Crystal; Space group; Method; Result
K2ZnO2; I4/mmm; r²SCAN; atomic volume 20 A^3/atom
Ti2AsPo2; R-3m; phonons alone in r2SCAN, at 300 K; r2SCAN electron mean free path at 300 K 4.2 nm